Computed values

## α-cristobalite SiO₂(101) at a single-silanol coverage of 4.9 groups/nm², etch step (*O)Si(OH)3 + H2O(g) + NH3(g) → *OH + NH3(g) + Si(OH)4(g) (H2O breaking the last Si-O back bond, with NH3 as the proton's relay; once the site has reacted with 2 H2O), A_cell = 1.63 nm²
HSE06-D3(BJ)//r²SCAN+rVV10 results
remark: r2SCAN+rVV10 missed its lab check on barriers
activation energy from the adsorbed state: 1.22 eV
energy of the transition state with respect to the infinitely separated reactants: -0.07 eV
ΔE‡_rev (from an intermediate): 0.90 eV
ΔE_overall (maximum of later-state minus earlier-state energy, incl. desorption): 2.01 eV

## Si(111), with one F on each top Si atom, etch step (*Si)3Si• + C2F6(g) → (*Si)3SiF + CF3(CF2)(g) (the dangling bond taking F from C2F6), 1.15 nm² cell
rev-vdW-DF2//r²SCAN+rVV10 results
remark: r2SCAN+rVV10 missed its lab check on barriers; semilocal DFT tends to lower or remove radicals' barriers
activation energy from the adsorbed state: 0.80 eV
E_TS − E_separated reactants: 0.60 eV
reverse activation energy from the adsorbed products: 1.08 eV
max_(i<j) (E_j − E_i) along the reaction path, including desorption: 0.80 eV